transfer of one CH3CH(CH2)CH3 ligand from adsorbed Sc(CH3CH(CH2)CH3)I2 onto the Al/Sc-terminated Al3Sc(111) surface to leave adsorbed ScI2 / rev-vdW-DF2 (remark: the saddle is mainly another motion than the bond's breaking) / Sc-C separation at the saddle point for the dissociating bond 2.60 Å / modulus of the imaginary harmonic frequency of the transition structure on a rigid slab 56 1/cm / q_Bader(ads) at the TS -0.46 e / ΔE_ZPE‡ for the forward reaction -0.04 eV